Simulation summary

Calculations on a (001)-oriented surface of ReSTe [F-43m] (15.2 Å thin film) with DFT (PBE) yield an average nearest-neighbor distance ⟨dNN⟩ of 2.487 Å, a vertical distance between the film's topmost and bottommost nuclei of 13.42 Å and a shortest nearest-neighbor distance of 2.286 Å. With r2SCAN+D3(BJ), we obtain for a sheet of Hf2S3Se [Cm] (2 layers) an average nearest-neighbor distance ⟨dNN⟩ of 2.560 Å, a thickness between the outermost atoms of 9.046 Å and a mean interlayer d-spacing of 6.008 Å. With r2SCAN meta-GGA, we obtain for a (001)-oriented surface of rock-salt AgCl (5.5 Å thin film) an average nearest-neighbor distance ⟨dNN⟩ of 2.710 Å, a vertical distance between the film's topmost and bottommost nuclei of 3.027 Å and a shortest nearest-neighbor distance of 2.710 Å. With DFT (PBEsol), we obtain for a (010)-oriented surface of WTi [Cmmm] (9.0 Å thin film) an average nearest-neighbor distance ⟨dNN⟩ of 2.658 Å, a vertical distance between the film's topmost and bottommost nuclei of 6.767 Å and a shortest nearest-neighbor distance of 2.603 Å. With DFT (PBE), we obtain for a 2D form of Sn3HfSe2S6 an average nearest-neighbor distance ⟨dNN⟩ of 2.615 Å, a thickness between the outermost atoms of 3.259 Å, a unit-cell parameter a of 7.481 Å, a mean interatomic distance between tin and its 6 nearest neighbouring atoms of 2.642 Å and a mean interatomic distance between hafnium and its 6 nearest neighbouring atoms of 2.590 Å. With DFT (PBEsol), we obtain for the (111) surface of Sc3Al [Pm-3m] (12.6 Å film) an average nearest-neighbor distance ⟨dNN⟩ of 3.029 Å, a vertical distance between the film's topmost and bottommost nuclei of 10.15 Å and a shortest nearest-neighbor distance of 2.981 Å. Calculations on the (001) surface of NiSi [Pmmn] (9.4 Å film) with DFT (PBEsol) yield an average nearest-neighbor distance ⟨dNN⟩ of 2.337 Å, a vertical distance between the film's topmost and bottommost nuclei of 7.870 Å and a shortest nearest-neighbor distance of 2.336 Å. Calculations on a (111)-oriented surface of antifluorite Li2Te (7.4 Å thin film) with DFT (PBEsol) yield an average nearest-neighbor distance ⟨dNN⟩ of 2.738 Å, a vertical distance between the film's topmost and bottommost nuclei of 5.122 Å and a shortest nearest-neighbor distance of 2.712 Å. Calculations on a (0001)-oriented surface of ilmenite-type NbLiO3 [R-3] (4.7 Å thin film) with DFT (PBEsol) yield an average nearest-neighbor distance ⟨dNN⟩ of 1.896 Å, a vertical distance between the film's topmost and bottommost nuclei of 3.100 Å and a shortest nearest-neighbor distance of 1.889 Å. With rev-vdW-DF2, we obtain for a sheet of CoTe2 [P-3m1] (2 layers) an average nearest-neighbor distance ⟨dNN⟩ of 2.535 Å, a thickness between the outermost atoms of 8.356 Å and a mean interlayer d-spacing of 5.583 Å. With DFT (PBEsol), we obtain for a (10-10)-oriented surface of ordered W0.5Mo0.5Si [P-3m1] (5.4 Å thin film) an average nearest-neighbor distance ⟨dNN⟩ of 2.467 Å, a vertical distance between the film's topmost and bottommost nuclei of 4.528 Å and a shortest nearest-neighbor distance of 2.450 Å. Calculations on a (11-20)-oriented surface of NiCo [R-3m] (6.1 Å thin film) with DFT (PBEsol) yield an average nearest-neighbor distance ⟨dNN⟩ of 2.358 Å, a vertical distance between the film's topmost and bottommost nuclei of 4.720 Å and a shortest nearest-neighbor distance of 2.332 Å. With DFT (PBEsol), we obtain for a (11-20)-oriented surface of CdPbS2 [R-3m] (6.0 Å thin film) an average nearest-neighbor distance ⟨dNN⟩ of 2.591 Å, a vertical distance between the film's topmost and bottommost nuclei of 4.096 Å and a shortest nearest-neighbor distance of 2.454 Å. Calculations on a thin film exposing the (11-20) face of CuAl (thickness of about 8 Å, with substitution of the outermost Al by Co) with DFT (PBEsol) yield an average nearest-neighbor distance ⟨dNN⟩ of 2.392 Å, a thickness between the outermost atoms of 6.114 Å and a nearest-neighbour distance from a substitution site to the rest of the slab of 2.290 Å. With DFT (PBEsol), we obtain for a (11-20)-oriented surface of CdPbSe2 [R-3m] (6.2 Å thin film) an average nearest-neighbor distance ⟨dNN⟩ of 2.711 Å, a vertical distance between the film's topmost and bottommost nuclei of 4.258 Å and a shortest nearest-neighbor distance of 2.580 Å. Calculations on a (001)-oriented surface of MoW2Si6 [C222] (13.2 Å thin film) with DFT (PBEsol) yield an average nearest-neighbor distance ⟨dNN⟩ of 2.496 Å, a vertical distance between the film's topmost and bottommost nuclei of 11.10 Å and a shortest nearest-neighbor distance of 2.430 Å. With PBE+D3(BJ), we obtain for a 2D form of W3NbS4Se4 [R3m] (1 monolayer) an average nearest-neighbor distance ⟨dNN⟩ of 2.461 Å, a thickness between the outermost atoms of 3.249 Å and a unit-cell parameter a of 6.542 Å. Calculations on a sheet of WV2MoO10 [P-4] (2 layers) with PBE+D3(BJ) yield an average nearest-neighbor distance ⟨dNN⟩ of 1.721 Å, a thickness between the outermost atoms of 10.72 Å and a mean interlayer d-spacing of 4.491 Å. With DFT (PBEsol), we obtain for a (11-20)-oriented surface of ordered In0.4Ga0.6P [R3m] (4.0 Å thin film) an average nearest-neighbor distance ⟨dNN⟩ of 2.347 Å, a vertical distance between the film's topmost and bottommost nuclei of 2.754 Å and a shortest nearest-neighbor distance of 2.281 Å. With DFT (PBE), we obtain for a (100)-oriented surface of Sc3Y2N5 [C2/m] (9.5 Å thin film) an average nearest-neighbor distance ⟨dNN⟩ of 2.105 Å, a vertical distance between the film's topmost and bottommost nuclei of 8.216 Å and a shortest nearest-neighbor distance of 1.954 Å. Calculations on a (100)-oriented surface of PtRu [Pmn21] (4.1 Å thin film) with r2SCAN meta-GGA yield an average nearest-neighbor distance ⟨dNN⟩ of 2.470 Å, a vertical distance between the film's topmost and bottommost nuclei of 2.864 Å and a shortest nearest-neighbor distance of 2.364 Å. Calculations on the (11-20) surface of NiAs-type CrSb [P63/mmc] (6.0 Å film) with DFT (PBE) yield an average nearest-neighbor distance ⟨dNN⟩ of 2.695 Å, a vertical distance between the film's topmost and bottommost nuclei of 3.999 Å and a shortest nearest-neighbor distance of 2.689 Å. Calculations on a (010)-oriented surface of LiSbSe2 [P21/m] (8.6 Å thin film) with DFT (PBE) yield an average nearest-neighbor distance ⟨dNN⟩ of 2.607 Å, a vertical distance between the film's topmost and bottommost nuclei of 5.690 Å and a shortest nearest-neighbor distance of 2.522 Å. With PBE+D3(BJ), we obtain for a sheet of HfZrVTe6 [Cm] (2 layers) an average nearest-neighbor distance ⟨dNN⟩ of 2.798 Å, a thickness between the outermost atoms of 10.32 Å and a mean interlayer d-spacing of 6.595 Å.